Computed values

We ran r²SCAN+rVV10 on the etch step *Ta + *OH + HI(g) → *Ta-I + H2O(g) (HI turning OH into H2O) on amorphous Ta<sub>2</sub>O<sub>5</sub> with a surface OH concentration of 4.7 × 10¹⁴ cm⁻² (r(Ta–O) 1.86, 1.90, 1.93, 1.97, 2.16 and 2.17 Å in the initial state, 1.27 nm² cell) (remark: one patch of a glass that a learned potential made; the saddle covers only a later part of the step; the surface is metastable, as it has a lower form; so low a frequency is only rough) and found that its lower limit of the transition-state imaginary vibrational frequency is 37 cm-1.

When the reaction of adsorbed RhF<sub>6</sub> with adsorbed H to give adsorbed RhF<sub>5</sub> and adsorbed HF on Rh(111) pre-covered with 9.9 H atoms per nm² (supercell area of 1.01 nm²) is calculated with optB88-vdW//rev-vdW-DF2 (remark: the same calculation in rev-vdW-DF2 missed its lab check on clean surfaces' barriers; the barrier may be too low, as DFT didn't follow the whole path; DFT didn't follow the whole path), the reaction barrier referenced to the separately adsorbed reactants is 0.84 eV.

We ran r2SCAN meta-GGA on the Ga<sub>Al</sub>–V<sub>Al</sub> complex in aluminum nitride (net magnetization 2 μB (q = -1), 1 μB (q = -2)) (remark: such values missed their lab check) and found that its Franck–Condon energy E<sub>FC</sub> in final charge state -1, from the ground-state geometry of initial charge state -2 is 0.47 eV, its dimensionless Huang–Rhys coupling constant S for the defect relaxing in charge state -1 from its charge -2 geometry is 7.0, its ħω_eff, charge state q = -1, along the -1/-2 configuration coordinate is 52 meV, its Franck–Condon energy E<sub>FC</sub> in final charge state -2, from the ground-state geometry of initial charge state -1 is 0.53 eV, its dimensionless Huang–Rhys coupling constant S for the defect relaxing in charge state -2 from its charge -1 geometry is 7.5 and its ħω_eff, charge state q = -2, along the -1/-2 configuration coordinate is 57 meV.

We ran r2SCAN meta-GGA on Pt migration by the interstitial mechanism in Si2N2O (space group Cmc21) (path: the lowest for long-range travel along one line, charge 0) (remark: a rival form or path lies close; not checked against measurements) and found that its migration volume ΔV<sub>m</sub> = ∂E<sub>m</sub>/∂P is 2.1 Å^3, its strain derivative of the migration barrier for biaxial strain in the (001) plane (tensile positive) is -36 meV/% and its strain coefficient of the migration energy under uniaxial tension along [100] is 15 meV/%.